According to rev-vdW-DF2//r2SCAN+rVV10, the reaction AsH3(g) → AsH2* + H* (dissociative adsorption) at the two atoms of one dimer (bare Si and bare Si) on clean Si₀.₇₅Ge₀.₂₅(001)-(2×1) strained to Si (−1.0%) (periodic surface cell, 2.36 nm²) (remark: not checked against measurements; one random arrangement of the alloy) has an E_ads of the unreacted molecule (negative = bound) of -0.83 eV and a reaction energy relative to the separated reactants of -2.20 eV.